DFT results

When a regular In atom (as a self-trapping site) near the interface of amorphous HfO2 on amorphous In3GaZn2O8 (3.1 Å from interface 1 in a-In$_3$GaZn$_2$O$_8$, coordinated by 5 O) is calculated with TASK (remark: one site in one model; shallow levels aren't counted), the lowest-formation-energy charge state across the whole amorphous In$_3$GaZn$_2$O$_8$ band gap is 0.00 e.